DFT results

| compound | symmetry | functional | largest atomic moment [μB] | magnetisation [T] | size of the spin polarisation at Fermi level [%] | lead of parallel spins over the best other order [meV per magnetic atom] |
|---|---|---|---|---|---|---|
| AgCuNiF6 | Pc | r²SCAN+U | 1.64 | 0.00 | 100 | -170 |